DFT results

PET-OMAD-S (machine-learned potential) gives the point defect W_Nb (6-fold site) in Nb3B2 (P4/mbm, #127) (on 1 of 18 sublattice sites) a ΔE_sub of 0.53 eV. PET-OMat-S (machine-learned potential) predicts that the point defect Sr_Ba in Ba2ZrTiO6 (Fm-3m, #225) (on 1 of 8 sublattice sites) has a ΔE_sub of -0.08 eV. r²SCAN+rVV10 predicts that the point defect Ge_C in B1 HfC (on 1 of 16 sublattice sites) (remark: doubtful: it includes the strain energy of another functional's geometry) has a ΔE_sub of 3.60 eV. MACE-MPA-0+D3(BJ) (machine-learned potential) gives the point defect Ag_Hg in Hg2ZnTe3 (C2, #5) (on 1 of 8 sublattice sites) a ΔE_sub of 0.36 eV. PBEsol gives the point defect Sc_Zr (next to 6 N) in Zr3CN2 (P-3m1, #164) (on 1 of 12 sublattice sites) a ΔE_sub of -0.43 eV. AM05 gives B substituting for Si (site 4 of 6) in GeSi11 (P1) (1 in 33) (remark: doubtful: it includes the strain energy of another functional's geometry) a ΔE_sub of 0.71 eV. r²SCAN+D3(BJ) predicts that Ag substituting for Zn (site 4 of 4) in Mg3Zn5O8 (Cm) (1 in 10) has a ΔE_sub of 4.29 eV. r²SCAN+rVV10 predicts that the point defect Ti_V in AlB2-type VB2 (on 1 of 8 sublattice sites) has a ΔE_sub of -0.96 eV. PET-OMAD-S (machine-learned potential) predicts that the point defect In_Al (4-fold site) in Al2NP (R3m, #160) (on 1 of 14 sublattice sites) (remark: doubtful: it includes the strain energy of another functional's geometry) has a ΔE_sub of 2.04 eV. r²SCAN+rVV10 gives S substituting for Se (next to 3 Mo) in MoWSe4 (P-6m2) (1 in 16) (remark: doubtful: it includes the strain energy of another functional's geometry) a ΔE_sub of -0.45 eV. PBEsol gives Zr substituting for Hf (site 2 of 2) in Hf3WSi8 (Amm2) (1 in 12) (remark: doubtful: the cells may differ in a second way, such as a distortion that only some of them made, so their differences needn't come from the stated change) a ΔE_sub of -0.56 eV. PBE+D2 predicts that the point defect Fe_Ga (site 2 of 2) in epsilon-GaSe (on 1 of 16 sublattice sites) (remark: doubtful: it includes the strain energy of another functional's geometry) has a ΔE_sub of 2.05 eV.